Computed values

Within r2SCAN, the Ca_{Cd} defect in CdIn₂O₄ (space group I4₁/amd) (1 out of 4) is found to have a lattice constant a of 6.520 Å, a lattice constant c of 9.222 Å, a mean distance from the doped site to its 4 nearest neighbours of 2.232 Å and a change in volume per atom of 0.663 %.
The Co_{Mo} defect in 2H-MoS₂ (1 out of 8) was studied in r²SCAN+rVV10, where its lattice constant a equals 3.179 Å, its lattice constant c equals 12.38 Å, its mean distance from the doped site to its 6 nearest neighbours equals 2.353 Å and its change in volume per atom equals -0.072 %.
Within r2SCAN, Ta3MoSi2C6 (space group P3m1) is found to have a lattice constant a of 3.229 Å and a lattice constant c of 16.75 Å.
Rb₂NiF₅ (space group P4/mmm) was studied in r2SCAN, where its lattice constant a equals 5.975 Å and its lattice constant c equals 4.033 Å.
The Cr_{Mn} defect in Yb₂MnSe₄ (space group I4₁/amd) (1 out of 4) was studied in PBEsol, where its lattice constant a equals 7.947 Å, its lattice constant c equals 11.27 Å, its mean distance from the doped site to its 4 nearest neighbours equals 2.346 Å and its change in volume per atom equals -0.222 %.
The Mg_{Li} defect (6-fold site) in Li₄HgP₂ (space group R3̄m) (1 out of 16) was studied in r2SCAN, where its lattice constant a equals 4.322 Å, its lattice constant c equals 24.42 Å, its mean distance from the doped site to its 6 nearest neighbours equals 2.705 Å and its change in volume per atom equals -0.602 %.
Within HSE06, ordered Rb₂S₀.₅Se₀.₅ (space group R3̄m) is found to have a lattice constant a of 5.604 Å, a lattice constant c of 27.45 Å, a density of 3.023 g/cm³, a mean distance to the nearest neighbour of 3.395 Å and a shortest distance between two atoms of 3.364 Å.
The Ga_{Cd} defect in ordered Mg₀.₂₅Cd₀.₅Hg₀.₂₅Te (space group Amm2) (1 out of 8) was studied in r2SCAN, where its lattice constant a equals 4.649 Å, its lattice constant b equals 9.203 Å, its lattice constant c equals 13.06 Å, its mean distance from the doped site to its 4 nearest neighbours equals 2.767 Å and its change in volume per atom equals -0.077 %.
Nb substituting for Al in A15 Mo3Al (space group Pm-3n) (1 in 8) was studied in r2SCAN, where its lattice constant a equals 4.970 Å, its mean distance from the doped site to its 12 nearest neighbours equals 2.809 Å and its change in volume per atom equals 1.150 %.
Hg substituting for Cd in Sr2CdO3 (space group Imm2) (1 in 5) was studied in PBEsol, where its lattice constant a equals 3.597 Å, its lattice constant b equals 14.71 Å, its lattice constant c equals 3.597 Å, its mean distance from the doped site to its 6 nearest neighbours equals 2.621 Å and its change in volume per atom equals 2.242 %.
The Sb_{Ir} defect in B2 IrAl (space group Pm3̄m) (1 out of 16) was studied in r2SCAN, where its lattice constant a equals 3.021 Å, its mean distance from the doped site to its 8 nearest neighbours equals 2.728 Å and its change in volume per atom equals 2.809 %.
Within r2SCAN, GeSi5 (space group P2) is found to have a lattice constant a of 5.477 Å, a lattice constant b of 5.477 Å and a lattice constant c of 8.659 Å.
Within r2SCAN, the Fe_{Mg} defect in wurtz-stannite MgCu₂SiS₄ (1 out of 4) is found to have a lattice constant a of 7.502 Å, a lattice constant b of 6.392 Å, a lattice constant c of 6.154 Å, a mean distance from the doped site to its 4 nearest neighbours of 2.353 Å and a change in volume per atom of -1.018 %.
The Se_{Te} defect in Rh₂BiTe₃ (space group P3̄) (1 out of 18) was studied in r2SCAN (remark: doubtful: the k-mesh, or the interpolation on it, may be too coarse), where its lattice constant a equals 7.754 Å, its lattice constant c equals 5.791 Å and its change in volume per atom equals 0.420 %.
The Rh_{S} defect (site 1 of 3) in Cu₂C₃S₃ (space group P1̄) (1 out of 12) was studied in PBEsol, where its lattice constant a equals 3.715 Å, its lattice constant b equals 8.512 Å, its lattice constant c equals 8.066 Å, its mean distance from the doped site to its nearest neighbour equals 1.967 Å and its change in volume per atom equals -4.209 %.
Y substituting for Sb in SnSb2Te4 (space group R-3m) (25% Y) was studied in r²SCAN+rVV10, where its lattice constant a equals 4.346 Å, its lattice constant c equals 42.13 Å, its mean distance from the doped site to its 6 nearest neighbours equals 3.086 Å and its change in volume per atom equals 0.831 %.